Calculated properties

Within PBEsol, In3GaP4 (#38) (-0.75% isotropic strain within the (001) plane) is found to have a mean electron effective mass of 0.06 electron masses.
Pb2HfSnO6 (#123) (at 10 GPa) was studied in r2SCAN, where its mean electron effective mass equals 0.29 electron masses.
Within PBEsol, InGa5P6 (#156) ([1-100]–[11-20] shear strain: +1.8%) is found to have a mean electron effective mass of 0.18 electron masses.
Within PBE, Zn2GeSiN4 (Pc) (-1.5% uniaxial strain along [001]) is found to have a mean electron effective mass of 0.25 electron masses.
CdHgBeTe3 (#156) (+1.5% axial strain along [1-100] at fixed cross-section) was studied in RPBE, where its mean electron effective mass equals 0.07 electron masses.
Within TPSS, Ti3ZrO8 (P-4m2) is found to have a mean electron effective mass of 0.87 electron masses.
Li7TaO6 (#146) (+0.5% isotropic strain within the (0001) plane) was studied in PBEsol (remark: doubtful: the differences between the cells may be largely numerical noise or rounding), where its mean electron effective mass equals 2.40 electron masses.
Within LDA, ZrSnS2Se2 (#156) (remark: doubtful: the gap is so narrow that the bands may be inverted) is found to have a mean electron effective mass of 0.38 electron masses.
Sr2ScS3F (#107) was studied in PBE (remark: doubtful), where its mean electron effective mass equals 0.40 electron masses.
Within SCAN, theta-Al2O3 (-0.8% isotropic strain within the (001) plane) is found to have a mean electron effective mass of 0.39 electron masses.
rock-salt BaO (at 2 GPa) was studied in PBEsol, where its mean electron effective mass equals 0.46 electron masses. When BaO (phase not stated) at ambient pressure is measured, the electron mass is 0.59 m_e (600 K, Hall mobility).
cubic double perovskite Ba2YNbO6 (uniaxial strain ∥ [111]: +1.5%) was studied in PBE (remark: doubtful), where its mean electron effective mass equals 0.69 electron masses.
rutile-type SiO2 was studied in PBEsol, where its mean electron effective mass equals 0.44 electron masses. Experimentally, SiO2 (amorphous) has an electron mass of 0.5 m_e (film, tunnelling effective mass, thermally grown thin oxide, Fowler-Nordheim tunnelling).
Within revPBE, Sc3InN4 (#12) (-1% isotropic strain within the (001) plane) is found to have a mean electron effective mass of 0.46 electron masses.
Within LDA, CsBiF4 (R-3m) is found to have a mean electron effective mass of 1.18 electron masses.
Within LDA, MgZnSi2N4 (#4) (uniaxial strain ∥ [001]: -4.5%) is found to have a mean electron effective mass of 0.36 electron masses.